## Ta2NiBa3O9 [P-3m1, no. 164]
r2SCAN results
maximum atomic magnetic moment μ_max: 1.69 μ_B
magnetic polarization J: 0.00 T
E(lowest non-FM order) − E(FM): -1 meV per magnetic atom

## V2Na2P2O [I4/mmm, no. 139]
r²SCAN+rVV10 results
maximum atomic magnetic moment μ_max: 1.23 μ_B
magnetic polarization J: 0.00 T
absolute value of the spin polarization at E_F: 0.0 %
E(lowest non-FM order) − E(FM): -13 meV per magnetic atom

## FeGd3O6 [Cmc21, no. 36]
PBE results
maximum atomic magnetic moment μ_max: 6.79 μ_B
magnetic polarization J: 1.32 T
E(lowest non-FM order) − E(FM): -30 meV per magnetic atom

## Al2TiZr5 [I4/mmm, no. 139]
r2SCAN results
maximum atomic magnetic moment μ_max: 0.79 μ_B
magnetic polarization J: 0.00 T
absolute value of the spin polarization at E_F: 0.0 %
E(lowest non-FM order) − E(FM): -19 meV per magnetic atom

## SnEu3I8 [Pm, no. 6]
r²SCAN+rVV10 results
remark: the magnetic order is undecided
maximum atomic magnetic moment μ_max: 6.95 μ_B
magnetic polarization J: 0.55 T
E(lowest non-FM order) − E(FM): 1 meV per magnetic atom

## FeNiGe [Pnma]
r2SCAN results
maximum atomic magnetic moment μ_max: 2.73 μ_B
magnetic polarization J: 0.00 T
absolute value of the spin polarization at E_F: 0.0 %
E(lowest non-FM order) − E(FM): -21.9 meV per magnetic atom

## IrKF7 [R3, no. 146]
r2SCAN results
maximum atomic magnetic moment μ_max: 1.09 μ_B
magnetic polarization J: 0.25 T
E(lowest non-FM order) − E(FM): 2 meV per magnetic atom

## CrOF2 [Cc, no. 9]
r²SCAN+U results
remark: the magnetic order is undecided
maximum atomic magnetic moment μ_max: 1.86 μ_B
magnetic polarization J: 0.54 T
E(lowest non-FM order) − E(FM): 1 meV per magnetic atom

## NiOBr [Pmmn, no. 59]
r²SCAN+rVV10 results
maximum atomic magnetic moment μ_max: 0.98 μ_B
magnetic polarization J: 0.24 T
absolute value of the spin polarization at E_F: 99 %
E(lowest non-FM order) − E(FM): 6 meV per magnetic atom

## Co3HgO6 [C2/m, no. 12]
r²SCAN+U results
maximum atomic magnetic moment μ_max: 1.08 μ_B
magnetic polarization J: 0.00 T
E(lowest non-FM order) − E(FM): -5 meV per magnetic atom

## LiAgCoF6 [P42nm]
r2SCAN results
maximum atomic magnetic moment μ_max: 3.01 μ_B
magnetic polarization J: 0.00 T
E(lowest non-FM order) − E(FM): -29 meV per magnetic atom

## CaAlOsO5 [C2/c]
r2SCAN results
maximum atomic magnetic moment μ_max: 1.22 μ_B
magnetic polarization J: 0.00 T
E(lowest non-FM order) − E(FM): -194 meV per magnetic atom

## Mn2CoNi2 [I4/mmm]
r2SCAN results
maximum atomic magnetic moment μ_max: 3.43 μ_B
magnetic polarization J: 1.99 T
absolute value of the spin polarization at E_F: 18 %
E(lowest non-FM order) − E(FM): 11 meV per magnetic atom

## SnCrCu2Se4 [Pm, no. 6]
r2SCAN results
maximum atomic magnetic moment μ_max: 3.20 μ_B
magnetic polarization J: 0.21 T
absolute value of the spin polarization at E_F: 21 %
E(lowest non-FM order) − E(FM): 41 meV per magnetic atom

## Mn3Li5P4 [P-4m2, no. 115]
r2SCAN results
remark: the magnetic order is undecided
maximum atomic magnetic moment μ_max: 3.83 μ_B
magnetic polarization J: 0.24 T
absolute value of the spin polarization at E_F: 60 %
E(lowest non-FM order) − E(FM): -329 meV per magnetic atom

## Rh2PtO4 [P-3m1, no. 164]
r2SCAN results
remark: the magnetic order is undecided
maximum atomic magnetic moment μ_max: 0.23 μ_B
magnetic polarization J: 0.14 T
absolute value of the spin polarization at E_F: 87 %
E(lowest non-FM order) − E(FM): 0.0 meV per magnetic atom